Computed values

| compound | case | functional | remark | result |
|---|---|---|---|---|
| baddeleyite (zirconium oxide) | H interstitial (H_{i}), charge 0, spin 1/2, about C1 symmetry, nucleus: Zr with 7 O at 2.05 to 2.30 Å, 5.71 Å from the atom with the most spin | HSE06 | not checked against measurements; this charge is never the stable one | C_Q(⁹¹Zr) -25.2 MHz; asymmetry parameter η 0.18 |
| wurtzite aluminium nitride | substitutional Cl on the N site (Cl_{N}), in its lowest form at each charge | DD-r²SCAN | not checked against measurements | lowest principal elastic dipole moment at charge 0 (positive sign: defect expands the lattice) 12.4 eV; second-largest principal component of the elastic dipole tensor for charge state 0 (positive if the defect expands the lattice) 12.4 eV; largest principal value of the elastic dipole tensor in charge state 0 (positive for lattice expansion) 25.4 eV |
| two-atom system of uncharged Si and S in free space | lowest electronic state found, relative to the separate atoms | scalar-relativistic ωB97M-V | not checked against measurements | E_int at R = 1.5 Å -0.618 eV; E_int at R = 1.6 Å -3.598 eV |
| wurtzite GaN with Sr on 12.5% of the cation sites and Zr on 12.5% of the cation sites | stress-free, one quasi-random Ga36Sr6Zr6N48 cell | r2SCAN | the same calculation in r2SCAN+rVV10 missed its lab check | optical dielectric constant normal to the c-axis 6.01; high-frequency dielectric constant parallel to the c axis 6.13 |